crystal & symmetry & system & functional & remark & surface energy [J/m²] \\
\hline
Pt$_2$MoSiGe$_2$(110) slab & No. 26 & t$_{film}$ = 9.9 Å & mBEEF & doubtful: it includes the strain energy of another functional's geometry & 1.77 \\
PbGeTeO$_6$(11$\bar{2}$0) slab & No. 149 & t$_{film}$ = 10.2 Å & DFT (LDA) & doubtful: it includes the strain energy of another functional's geometry & 1.15 \\
NiMg$_2$O$_3$(11$\bar{2}$0) slab & No. 164 & t$_{film}$ = 4.5 Å & MACE-MPA-0 (machine-learned potential) & - & 2.00 \\
NiPt$_5$(10$\bar{1}$0) slab & No. 189 & t$_{film}$ = 4.1 Å & MEAM (force field) & - & 2.17 \\
InMg$_2$SrGe(100) slab & No. 107 & t$_{film}$ = 9.1 Å & PET-OMat-S (machine-learned potential) & - & 0.70 \\
LaCu2SnSb & P4/nmm & (110) surface, 6.6 Å film & r²SCAN+SOC & doubtful: it includes the strain energy of another functional's geometry & 0.90 \\
Ga$_5$Co$_4$Mn(110) slab & No. 123 & t$_{film}$ = 5.9 Å & DFT-r2SCAN & doubtful: the cell isn't fully relaxed & 1.46 \\
CoSe$_2$ (cobalt diselenide) & No. 227 & (001) surface plane, t$_{film}$ = 11.9 Å & DFT (LDA) & doubtful: it includes the strain energy of another functional's geometry & 0.56 \\
CuAgCo$_2$(11$\bar{2}$0) slab & No. 160 & t$_{film}$ = 6.5 Å & DFT-PBEsol & - & 1.77 \\
SnTi$_2$(001) slab & No. 139 & t$_{film}$ = 4.5 Å & DFT-PBEsol & - & 2.57 \\
AuCu3Sn4 & P-3m1 & (10-10) surface, 10.8 Å film & DFT-PBEsol & - & 0.89 \\
Al$_2$FeSc(110) slab & No. 123 & t$_{film}$ = 4.1 Å & DFT-PBEsol & - & 1.70 \\
GaCoRuV(110) slab & No. 216 & t$_{film}$ = 8.2 Å & WC & doubtful: it includes the strain energy of another functional's geometry & 2.29 \\
MnB$_4$ (manganese tetraboride) & No. 58 & (010) surface plane, t$_{film}$ = 10.7 Å & DFT-HSE06 & doubtful: it includes the strain energy of another functional's geometry & 4.12 \\
Cs2AgIrCl6 & Fm-3m & (110) surface, 14.2 Å film & mBEEF & doubtful: it includes the strain energy of another functional's geometry & 0.25 \\
CuKTe(11$\bar{2}$0) slab & No. 194 & t$_{film}$ = 6.6 Å & r²SCAN+SOC & - & 0.37 \\
AlCo$_3$(110) slab & No. 225 & t$_{film}$ = 4.0 Å & DFT-r2SCAN & - & 2.18 \\
AuSr$_2$N(010) slab & No. 11 & t$_{film}$ = 7.8 Å & DFT-r2SCAN & - & 0.52 \\
EuTiO3Cl & C2/m & (100) surface, 9.3 Å film & DFT-r2SCAN & - & 1.05 \\
chalcopyrite silver thiogallate(110) slab & No. 122 & t$_{film}$ = 8.0 Å & DFT-r2SCAN & doubtful: it includes the strain energy of another functional's geometry & 0.44 \\
SnPtRuSc(100) slab & No. 119 & t$_{film}$ = 8.6 Å & r²SCAN+SOC & - & 1.67 \\
rutile germania(100) slab & - & t$_{film}$ = 11.1 Å & DFT (LDA) & doubtful: it includes the strain energy of another functional's geometry & 1.41 \\
AlInBP$_3$(110) slab & No. 31 & t$_{film}$ = 10.5 Å & DFT-HSE06 & - & 0.99 \\
GaIrSrO$_6$(11$\bar{2}$0) slab & No. 149 & t$_{film}$ = 5.1 Å & SevenNet-0 (machine-learned potential) & - & 0.67 \\